DFT results

Calculations on W(NtBu)2(NMe2)2 adsorbed on fluorinated wurtzite ZnO(10-10), with 11.9 F per nm² (associative (non-dissociative) adsorption at 0.50 nm⁻²) with r2SCAN+rVV10 (remark: the surface is metastable, as it has a lower form; a bond of the surface opens) yield a net Bader charge on the adsorbate of 0.39 e and a vacuum level shift on adsorption of -1.72 eV. Calculations on the reaction Sn* + 4 F* + 3 Zn(C2H5)2(g) → Sn vacancy + SnF(C2H5)3(g) + 3 ZnF(C2H5)(g) at a top Sn atom (originally bonded to 5 O and 1 F) on fluorinated (110) surface of rutile SnO2 bearing 9.3 F atoms per nm² (1.29 nm² surface cell) with RPBE//r2SCAN+rVV10 (remark: r2SCAN+rVV10 missed its lab check on which materials etch; sensitive to the slab's thickness) yield an overall reaction energy per atom removed of 1.07 eV.